Computed values

We ran transition-state theory on optB88-vdW//r2SCAN+rVV10 (no better than guessing on published processes) on the initial uptake of MoO2Br2 with no inhibitor on bare Mo(110) surface relative to amorphous TiO₂ with 4.1 OH nm⁻² (at 10 Pa precursor) (remark: r2SCAN+rVV10 missed its lab check on sticking probabilities; first steps on ideal surfaces, not a film's selectivity; one patch of a glass that a learned potential made; this approach missed its lab check on selectivity; uptake on Mo(110) may be too high; uptake on TiO2 may be too high) and found that its decadic logarithm of the uptake rate ratio r(Mo(110))/r(TiO₂) at 250 °C is 0.0, its decadic logarithm of the uptake rate ratio r(Mo(110))/r(TiO₂) at 400 °C is 0.1 and its decadic logarithm of the uptake rate ratio r(Mo(110))/r(TiO₂) at 550 °C is 0.6.